Formula; Case; Method; Closest nitrogen–oxygen distance, charge state +3 [Å]; Closest nitrogen–oxygen distance, charge state +2 [Å]; Closest nitrogen–oxygen distance, charge state 0 [Å]; Closest nitrogen–oxygen distance, charge state -1 [Å]; Closest nitrogen–lanthanum distance, charge state -3 [Å]
C-type La2O3; interstitial N atom; DFT (r2SCAN); 1.28; 1.35; 1.36; 1.46; 2.32